* bare NiAl(110), surface Ni atom (bonded to 6 Al and 4 Ni, and to C of the adsorbate; level with the adsorbate-free surface's top heavy atom) beside reacted CF3 (split into CF2 (on Ni) and F (on Al)), coverage 1.08 per nm²: r2SCAN+rVV10 (remark: other products may be lower) distance from Ni to its nearest bonded Al neighbour 2.47 Å, length of the longest nickel–aluminum bond 2.56 Å, shortest Ni–Ni bond length 2.85 Å, largest bond length d(Ni–Ni) 2.98 Å, bond length between surface Ni and adsorbate C 1.80 Å